Computed values

## monoclinic KLaMo2O8 (C2/m, no. 12)
r2SCAN+rVV10 results
formation energy: -2.7 eV per atom

## rhombohedral molybdenum trifluoride(01-12) (R-3c, no. 167)
r2SCAN results
ionization potential: 5.9 eV